DFT results

When a cluster of 3 Co atoms on adsorbate-free Ge(100) in the p(2×2) buckled-dimer reconstruction (lowest-energy configuration found, surface reaction allowed) is calculated with r2SCAN+rVV10 (remark: an atom lies within the surface; it reacts with the surface, and a lower structure may well be missing), the Bader charge transfer from the cluster to the support (positive when the cluster loses electrons) is -0.35 e and the net Hirshfeld spin moment of the cluster is 2.1 μB.